First-principles data

crystal; symmetry; functional; result
Mo5GeB2; I4/mcm; r2SCAN; "molybdenum 4d density of states at the Fermi energy per eV per molybdenum atom 0.87; germanium 4s density of states at the Fermi energy per eV per germanium atom 0.018; germanium 4p density of states at the Fermi energy per eV per germanium atom 0.088; boron 2p density of states at the Fermi energy per eV per boron atom 0.097"
C18H26K2N2O4S4; P-1; r2SCAN+rVV10; electron effective mass 4.30 m_e
NiPt2Au; R-3m; r2SCAN; "site-projected magnetic moment of Ni 1.16 Bohr magnetons; site-projected magnetic moment of Pt 0.23 Bohr magnetons"
MgTiPd2Ga2; P-3m1; r2SCAN; "ħω_p 4.73 eV; Fermi velocity v_F (rms) 4.78 ×10⁵ m/s; λ × ρ_0 11.4 ×10⁻¹⁶ Ω m²; lowest free-carrier plasma energy 4.48 eV; highest plasma frequency ω_p in any direction 5.20 eV; ρλ product along the best axis 9.67 ×10⁻¹⁶ Ω m²"